crystal; system; theory; remark; mean BEC of Sn [e]; mean BEC of Hf [e]; mean BEC of O [e]
HfO2 in the tetragonal P42/nmc phase with 6.25% tin substitution on the cation sublattice; Hf30Sn2O64 SQS supercell, one configuration, matched to the polar phase's (001) plane at 0% biaxial strain, own lowest-energy orientation; r²SCAN+rVV10; the tetragonal cell is distorted, and is tetragonal only on average; 4.37; 5.23; -2.59